1. GaLiMg2S4 (space group I-42m): DFT-r2SCAN average electron effective mass 0.33 m0
2. In2Ge2S7 (space group C2/m): HISS (remark: doubtful: it relaxed to a cell whose proportions differ from the given one's by over 8%) average electron effective mass 0.16 m0
3. Al2AsSbO8 (space group Cmmm): DFT-PBEsol average electron effective mass 0.28 m0
4. CdPb3SSe3 (space group Cm): DFT-PBEsol (remark: doubtful) average electron effective mass 0.19 m0
5. Sn3HfSSe7 (space group P3m1): r2SCAN+D3(BJ) average electron effective mass 0.49 m0
6. Zn3MgSe4 (space group P-43m): HISS+SOC average electron effective mass 0.16 m0
7. AlGaBAs3 (space group P3m1): DFT-PBEsol (remark: doubtful: the gap is so narrow that the bands may be inverted) average electron effective mass 0.10 m0
8. Al2GaInSb4 (space group P-4m2): SCAN (remark: doubtful) average electron effective mass 0.12 m0
9. In4YP5 (space group I-4m2): HISS average electron effective mass 0.15 m0
10. Ga2CdSiO6 (space group P-3m1): DFT (LDA) average electron effective mass 0.25 m0
11. SnTiHf2C4 (space group P3m1): DFT-r2SCAN average electron effective mass 0.57 m0
12. Ge2S3Se (space group Cm): r2SCAN+D3(BJ) average electron effective mass 0.60 m0
13. AlAuHf (space group F-43m): DFT (LDA) average electron effective mass 0.32 m0
14. In2LiNaO4 (space group I-4): r2SCAN+D3(BJ) average electron effective mass 0.33 m0
15. LiNbO3-type MgSiO3: TPSS average electron effective mass 0.40 m0
16. KBiSe2 (space group R3m): DFT-PBEsol average electron effective mass 0.17 m0
17. Sn2Sb2STe4 (space group P-3m1): r2SCAN+rVV10 (remark: doubtful: the gap is so narrow that the bands may be inverted) average electron effective mass 0.11 m0
18. InNaCl4 (space group I-4): WC average electron effective mass 0.99 m0
19. GaLuZnSe2STe (space group P1): HISS average electron effective mass 0.44 m0
20. Rb6Fr2TeSe3 (space group Fmm2): DFT-HSE06 average electron effective mass 0.31 m0
21. Nb2LiNaS4 (space group P-3m1): optB88-vdW average electron effective mass 0.61 m0
22. ScYF6 (space group Fm-3m): DFT-r2SCAN (remark: doubtful) average electron effective mass 2.14 m0
23. Pb5SrSe6 (space group C2/m): r2SCAN+SOC average electron effective mass 0.15 m0
24. ZnCdGeS4 (space group I-4): vdW-DF-cx average electron effective mass 0.20 m0